DFT results

| Formula | Space group | Functional | Result |
|---|---|---|---|
| Ni3Ir2B2 | C2/m, monoclinic | DFT-r2SCAN | L* (CIELAB colour) 79; CIE 1976 a* coordinate 2; CIELAB b* 7; C* 7 |
| LaY3Te4 | Cmmm, orthorhombic | r²SCAN+rVV10 | bare conduction-electron plasma energy Ep 5.31 eV; minimum principal-axis bare plasma energy ħω_p,min 5.25 eV; first (lowest) plasmon energy 15.73 eV; Q_LSP (−ε′/ε″) at 633 nm 0.57; αs (opaque sample) 44 %; VLT (10 nm film) 76 % |
| Sc6PdAs2S3 | C2/m, monoclinic | DFT-r2SCAN | L* (CIELAB colour) 65; CIE 1976 a* coordinate -2; CIELAB b* 4; C* 4 |
| CsZnScF6 | Imma, orthorhombic | DFT-HSE06 | theoretical band gap 7.2 eV |